First-principles data

Q: What does r2SCAN give for MnCo4 in I4/m, no. 87?
A: The electric field gradient Vzz at Mn is -0.05 ×10²¹ V/m², the EFG asymmetry parameter η at the Mn site is 0.00, the absolute value of eQV_zz/h at the manganese nucleus is 0.429 MHz, the max. NQR freq. (Mn) is 0.129 MHz, the electric field gradient Vzz at Co is 2.44 ×10²¹ V/m² and the EFG asymmetry parameter η at the Co site is 0.69.

Task: estimate the r2SCAN result for MgPt5Zn4 in P4/mmm, no. 123.
Answer: electric field gradient Vzz at Mg -0.86 ×10²¹ V/m², EFG asymmetry parameter η at the Mg site 0.00, absolute value of eQV_zz/h at the magnesium nucleus 4.16 MHz and max. NQR freq. (Mg) 1.25 MHz

Q: What does r2SCAN give for SrPt2SnSb in P2_1/m, no. 11?
A: The electric field gradient Vzz at Sb is 4.20 ×10²¹ V/m², the EFG asymmetry parameter η at the Sb site is 0.16, the absolute value of eQV_zz/h at the antimony nucleus is 55.1 MHz and the max. NQR freq. (Sb) is 16.4 MHz.

Task: estimate the r²SCAN+rVV10 result for InGa2AlSe6 in C2/c, no. 15.
Answer: electric field gradient Vzz at In -7.57 ×10²¹ V/m², EFG asymmetry parameter η at the In site 0.01, absolute value of eQV_zz/h at the indium nucleus 141 MHz, max. NQR freq. (In) 23.6 MHz, electric field gradient Vzz at Ga 2.46 ×10²¹ V/m² and EFG asymmetry parameter η at the Ga site 0.93

Task: estimate the r2SCAN result for NaAgCdF4 in Imma, no. 74.
Answer: electric field gradient Vzz at Cd -6.68 ×10²¹ V/m² and EFG asymmetry parameter η at the Cd site 0.99

Q: What does r2SCAN give for LaAgZnF6 in P4_2nm, no. 102?
A: The electric field gradient Vzz at Ag is -3.84 ×10²¹ V/m², the EFG asymmetry parameter η at the Ag site is 0.54, the electric field gradient Vzz at La is 8.51 ×10²¹ V/m², the EFG asymmetry parameter η at the La site is 0.47, the absolute value of eQV_zz/h at the lanthanum nucleus is 42.4 MHz and the max. NQR freq. (La) is 8.87 MHz.

Task: estimate the r2SCAN result for MoNi14Cu in P4/mmm, no. 123.
Answer: electric field gradient Vzz at Mo -1.00 ×10²¹ V/m², EFG asymmetry parameter η at the Mo site 0.00, absolute value of eQV_zz/h at the molybdenum nucleus 0.530 MHz, max. NQR freq. (Mo) 0.159 MHz, electric field gradient Vzz at Cu 0.26 ×10²¹ V/m² and EFG asymmetry parameter η at the Cu site 0.00

Q: What does r²SCAN+rVV10 give for Cs2LuScS4 in P-3m1, no. 164?
A: The electric field gradient Vzz at Cs is -20.7 ×10²¹ V/m², the EFG asymmetry parameter η at the Cs site is 0.00, the absolute value of eQV_zz/h at the cesium nucleus is 1.72 MHz, the max. NQR freq. (Cs) is 0.368 MHz, the electric field gradient Vzz at Lu is 3.21 ×10²¹ V/m² and the EFG asymmetry parameter η at the Lu site is 0.00.

Task: estimate the r²SCAN+U result for CrPO4·H2O in C2/c, no. 15.
Answer: electric field gradient Vzz at Cr 8.04 ×10²¹ V/m², EFG asymmetry parameter η at the Cr site 0.43, absolute value of eQV_zz/h at the chromium nucleus 29.2 MHz, max. NQR freq. (Cr) 15.0 MHz, electric field gradient Vzz at H 2.01 ×10²¹ V/m² and EFG asymmetry parameter η at the H site 0.07

Task: estimate the r2SCAN result for Mg2Ti5C3 in R-3m, no. 166.
Answer: electric field gradient Vzz at Mg -2.05 ×10²¹ V/m², EFG asymmetry parameter η at the Mg site 0.00, absolute value of eQV_zz/h at the magnesium nucleus 9.89 MHz and max. NQR freq. (Mg) 2.97 MHz

Task: estimate the r²SCAN+rVV10 result for Ca2La2Sb2N in I4/mmm, no. 139.
Answer: electric field gradient Vzz at Ca -7.98 ×10²¹ V/m², EFG asymmetry parameter η at the Ca site 0.13, absolute value of eQV_zz/h at the calcium nucleus 7.87 MHz, max. NQR freq. (Ca) 1.68 MHz, electric field gradient Vzz at La -11.2 ×10²¹ V/m² and EFG asymmetry parameter η at the La site 0.00

Q: What does r²SCAN+rVV10 give for YScTe3 in P2_1/m, no. 11?
A: The electric field gradient Vzz at Y is -0.51 ×10²¹ V/m², the EFG asymmetry parameter η at the Y site is 0.18, the electric field gradient Vzz at Sc is -0.70 ×10²¹ V/m², the EFG asymmetry parameter η at the Sc site is 0.20, the absolute value of eQV_zz/h at the scandium nucleus is 3.71 MHz and the max. NQR freq. (Sc) is 0.791 MHz.

Q: What does r2SCAN give for SrCaPd2Zn in Imm2?
A: The electric field gradient Vzz at Zn is 7.40 ×10²¹ V/m², the EFG asymmetry parameter η at the Zn site is 0.74, the absolute value of eQV_zz/h at the zinc nucleus is 21.8 MHz and the max. NQR freq. (Zn) is 6.03 MHz.

Task: estimate the r2SCAN result for Mo4Fe2N in Fd-3m, no. 227.
Answer: electric field gradient Vzz at N 0.17 ×10²¹ V/m², EFG asymmetry parameter η at the N site 0.00, absolute value of eQV_zz/h at the nitrogen nucleus 0.085 MHz and max. NQR freq. (N) 0.064 MHz

Q: What does r2SCAN give for Ni15GaGe4 in P4/mmm, no. 123?
A: The electric field gradient Vzz at Ga is 0.04 ×10²¹ V/m², the EFG asymmetry parameter η at the Ga site is 0.00, the absolute value of eQV_zz/h at the gallium nucleus is 0.173 MHz and the max. NQR freq. (Ga) is 0.087 MHz.

Task: estimate the r2SCAN result for Zr5MoRh4 in P4/mmm, no. 123.
Answer: electric field gradient Vzz at Mo 8.79 ×10²¹ V/m², EFG asymmetry parameter η at the Mo site 0.00, absolute value of eQV_zz/h at the molybdenum nucleus 4.68 MHz and max. NQR freq. (Mo) 1.40 MHz

Q: What does r2SCAN give for La2AgAl2 in C2/m?
A: The electric field gradient Vzz at Ag is 5.07 ×10²¹ V/m² and the EFG asymmetry parameter η at the Ag site is 0.67.

Task: estimate the r2SCAN result for EuTmCuS3 in Cmcm, no. 63.
Answer: electric field gradient Vzz at Eu -5.20 ×10²¹ V/m², EFG asymmetry parameter η at the Eu site 0.96, absolute value of eQV_zz/h at the europium nucleus 114 MHz, max. NQR freq. (Eu) 30.2 MHz, electric field gradient Vzz at Cu 1.22 ×10²¹ V/m² and EFG asymmetry parameter η at the Cu site 0.76

Q: What does r²SCAN+rVV10 give for Au2BiSb3 in R-3, no. 148?
A: The electric field gradient Vzz at Bi is -11.8 ×10²¹ V/m², the EFG asymmetry parameter η at the Bi site is 0.00, the absolute value of eQV_zz/h at the bismuth nucleus is 120 MHz, the max. NQR freq. (Bi) is 20.0 MHz, the electric field gradient Vzz at Sb is -2.11 ×10²¹ V/m² and the EFG asymmetry parameter η at the Sb site is 0.77.

Q: What does r2SCAN give for Ca3PdN in Pmma?
A: The electric field gradient Vzz at N is 0.35 ×10²¹ V/m², the EFG asymmetry parameter η at the N site is 0.68, the absolute value of eQV_zz/h at the nitrogen nucleus is 0.175 MHz and the max. NQR freq. (N) is 0.161 MHz.

Task: estimate the r2SCAN result for Zr4CoGa12 in Im-3m, no. 229.
Answer: electric field gradient Vzz at Zr 4.55 ×10²¹ V/m², EFG asymmetry parameter η at the Zr site 0.00, absolute value of eQV_zz/h at the zirconium nucleus 19.4 MHz, max. NQR freq. (Zr) 5.81 MHz and electric field gradient Vzz at Co 0.00 ×10²¹ V/m²

Q: What does r²SCAN+rVV10 give for C20H12MnN2O4 in C2/c, no. 15?
A: The electric field gradient Vzz at N is -7.98 ×10²¹ V/m², the EFG asymmetry parameter η at the N site is 0.18, the absolute value of eQV_zz/h at the nitrogen nucleus is 3.94 MHz, the max. NQR freq. (N) is 3.13 MHz, the electric field gradient Vzz at Mn is -1.78 ×10²¹ V/m² and the EFG asymmetry parameter η at the Mn site is 0.21.

Q: What does r2SCAN give for V4SiC3 in P6_3/mmc, no. 194?
A: The electric field gradient Vzz at Si is -7.51 ×10²¹ V/m² and the EFG asymmetry parameter η at the Si site is 0.00.

Task: estimate the r2SCAN result for Rb3Ga(IO3)6 in P-1, no. 2.
Answer: electric field gradient Vzz at Ga 2.15 ×10²¹ V/m², EFG asymmetry parameter η at the Ga site 0.45, absolute value of eQV_zz/h at the gallium nucleus 8.91 MHz and max. NQR freq. (Ga) 4.61 MHz

Q: What does r2SCAN give for Sc3RhGa3Si2 in P-62m?
A: The electric field gradient Vzz at Ga is -7.82 ×10²¹ V/m², the EFG asymmetry parameter η at the Ga site is 0.35, the absolute value of eQV_zz/h at the gallium nucleus is 32.3 MHz, the max. NQR freq. (Ga) is 16.5 MHz, the electric field gradient Vzz at Si is -3.03 ×10²¹ V/m² and the EFG asymmetry parameter η at the Si site is 0.00.

Task: estimate the r2SCAN result for La3Y2Ge3 in P6_3/mcm, no. 193.
Answer: electric field gradient Vzz at Ge 5.96 ×10²¹ V/m², EFG asymmetry parameter η at the Ge site 0.77, absolute value of eQV_zz/h at the germanium nucleus 28.2 MHz and max. NQR freq. (Ge) 4.47 MHz

Q: What does r2SCAN give for Y2AgO2 in I4/mmm, no. 139?
A: The electric field gradient Vzz at Ag is 15.7 ×10²¹ V/m², the EFG asymmetry parameter η at the Ag site is 0.00, the electric field gradient Vzz at Y is 2.63 ×10²¹ V/m², the EFG asymmetry parameter η at the Y site is 0.00, the electric field gradient Vzz at O is 1.03 ×10²¹ V/m² and the EFG asymmetry parameter η at the O site is 0.00.

Task: estimate the r2SCAN result for KLuZnS3 in Cmcm, no. 63.
Answer: electric field gradient Vzz at K 0.46 ×10²¹ V/m², EFG asymmetry parameter η at the K site 0.63, absolute value of eQV_zz/h at the potassium nucleus 0.675 MHz, max. NQR freq. (K) 0.359 MHz, electric field gradient Vzz at Lu 11.8 ×10²¹ V/m² and EFG asymmetry parameter η at the Lu site 0.30

Task: estimate the r²SCAN+rVV10 result for Rb2Sn2SbAs in P3m1.
Answer: electric field gradient Vzz at Sb -10.2 ×10²¹ V/m², EFG asymmetry parameter η at the Sb site 0.00, absolute value of eQV_zz/h at the antimony nucleus 134 MHz, max. NQR freq. (Sb) 40.2 MHz, electric field gradient Vzz at As -11.5 ×10²¹ V/m² and EFG asymmetry parameter η at the As site 0.00

Task: estimate the r2SCAN result for Hf2TiRh in P4/mmm, no. 123.
Answer: electric field gradient Vzz at Hf 0.91 ×10²¹ V/m², EFG asymmetry parameter η at the Hf site 0.00, absolute value of eQV_zz/h at the hafnium nucleus 74.2 MHz, max. NQR freq. (Hf) 15.9 MHz, electric field gradient Vzz at Ti 4.34 ×10²¹ V/m² and EFG asymmetry parameter η at the Ti site 0.00

Q: What does r2SCAN give for InGaN2 in I-42d, no. 122?
A: The electric field gradient Vzz at In is 3.91 ×10²¹ V/m², the EFG asymmetry parameter η at the In site is 0.00, the absolute value of eQV_zz/h at the indium nucleus is 72.9 MHz, the max. NQR freq. (In) is 12.2 MHz, the electric field gradient Vzz at Ga is -1.26 ×10²¹ V/m² and the EFG asymmetry parameter η at the Ga site is 0.00.

Q: What does r2SCAN give for Bi2Pt2O7 in Fd-3m?
A: The electric field gradient Vzz at Bi is -16.8 ×10²¹ V/m², the EFG asymmetry parameter η at the Bi site is 0.00, the absolute value of eQV_zz/h at the bismuth nucleus is 171 MHz and the max. NQR freq. (Bi) is 28.5 MHz.